DFT results

Calculations on an Al–N defect pair (Al<sub>Hf</sub>–N<sub>O</sub>) in orthorhombic hafnium oxide HfO<sub>2</sub> in Pca2<sub>1</sub> (charge +1, spin 1/2, on the O site with 3 Hf at a mean 2.10 Å, about C1 symmetry, nucleus: O with 3 Hf at 2.03 to 2.13 Å, 2.59 Å from the atom with the most spin) with DFT-HSE06 (remark: the electron may be partly the host's own) yield a smallest-magnitude principal value of the ¹⁷O hyperfine tensor of -4.44 MHz, a principal component of A(¹⁷O) with the second-largest magnitude of -4.71 MHz, an oxygen-17 hyperfine interaction tensor eigenvalue farthest from zero of -20.3 MHz and a core-polarization contribution to the ¹⁷O isotropic hyperfine coupling constant of 4.13 MHz.

Calculations on a Zn–vacancy defect pair (Zn<sub>Al</sub>–V<sub>Al</sub>) in corundum (Al<sub>2</sub>O<sub>3</sub>) (charge -1, spin 3/2, about C1 symmetry, nucleus: O with 4 Al at 1.86 to 2.07 Å, 4.86 Å from the atom with the most spin) with DFT-HSE06 (remark: the ground state is unsure) yield a smallest-magnitude principal value of the ¹⁷O hyperfine tensor of -3.36 MHz, a principal component of A(¹⁷O) with the second-largest magnitude of -3.42 MHz, an oxygen-17 hyperfine interaction tensor eigenvalue farthest from zero of -28.0 MHz and a core-polarization contribution to the ¹⁷O isotropic hyperfine coupling constant of 6.70 MHz.